First-principles data

HSE06 hybrid DFT run on Tl2Cs2TeSe2 (C2/m, monoclinic) finished: theoretical direct band gap = 0.95 eV, theoretical SOC-corrected band gap = 0.68 eV, theoretical SOC-corrected minimum direct gap = 0.88 eV
HSE06 hybrid DFT run on ZnC2O4 (P2_1/c, monoclinic) finished: theoretical direct band gap = 5.18 eV, theoretical SOC-corrected band gap = 5.17 eV
HSE06 hybrid DFT run on Y2CdCl8 (C2/m) finished: theoretical direct band gap = 5.17 eV, theoretical SOC-corrected band gap = 5.02 eV
HSE06 hybrid DFT run on ErTbK2Se4 (P2/m, monoclinic) (remark: 4f levels left out) finished: theoretical direct band gap = 2.70 eV
HSE06 hybrid DFT run on ZrRaO3 (Pm-3m, cubic) finished: theoretical direct band gap = 4.84 eV, theoretical SOC-corrected band gap = 4.65 eV, theoretical SOC-corrected minimum direct gap = 4.68 eV
HSE06 hybrid DFT run on Np2O3Cl4 (P-1, triclinic) finished: theoretical direct band gap = 2.53 eV
GW (G₀W₀@r2SCAN) run on Zr3Y4O12 (P-1, triclinic) finished: theoretical direct band gap = 6.47 eV, Z_VBM = 0.77, CBM quasiparticle weight Z = 0.82, theoretical SOC-corrected band gap = 6.39 eV, theoretical SOC-corrected minimum direct gap = 6.47 eV
HSE06 hybrid DFT run on PuNp2Na3Se6 (C2/m, monoclinic) finished: theoretical direct band gap = 1.68 eV
GW (G₀W₀@r2SCAN) run on Au2O3 (Fdd2, orthorhombic) finished: theoretical direct band gap = 2.49 eV, Z_VBM = 0.71, CBM quasiparticle weight Z = 0.75, theoretical SOC-corrected band gap = 2.17 eV, theoretical SOC-corrected minimum direct gap = 2.41 eV
HSE06 hybrid DFT run on Cs3K3HgCl8 (R-3m) finished: theoretical direct band gap = 4.15 eV, theoretical SOC-corrected band gap = 4.09 eV, theoretical SOC-corrected minimum direct gap = 4.12 eV
HSE06 hybrid DFT run on K3Hg2SbO6 (C2/m) finished: theoretical direct band gap = 3.10 eV, theoretical SOC-corrected band gap = 2.74 eV, theoretical SOC-corrected minimum direct gap = 3.10 eV
HSE06 hybrid DFT run on AgBaPS4 (I-4, tetragonal) finished: theoretical direct band gap = 3.37 eV, theoretical SOC-corrected band gap = 3.33 eV